Simulation summary

r2SCAN run on La3CuAu2In3 [P-62m, no. 189] finished: B0 = 73 GPa
r2SCAN run on VPd6In [P4/mmm, no. 123] finished: EFG tensor eigenvalue Vzz for V = -1.87 ×10²¹ V/m², EFG asymmetry parameter η at the V site = 0.00, size of the V NMR quadrupolar coupling CQ = 2.35 MHz, highest V NQR frequency = 0.504 MHz, EFG tensor eigenvalue Vzz for In = 1.98 ×10²¹ V/m², EFG asymmetry parameter η at the In site = 0.00